DFT results

| Crystal | Symmetry | System | Method | Remark | Result |
|---|---|---|---|---|---|
| Ag1 S3 Sn1 Tl1 | Cmcm | (001) biaxial strain, ε = +0.8% | r2SCAN | - | strong-absorption onset (α = 10 μm⁻¹) 1.808 eV; optical reflectivity at a wavelength of 589 nm 35.62 %; index of refraction at 589 nm 3.865; index of refraction at 193 nm 1.442; extinction coefficient at 193 nm 1.657 |
| Ag3SO4F | P-43m | - | PBEsol+D3(BJ) | doubtful: it includes the strain energy of another functional's geometry | E_form -0.8 eV/atom |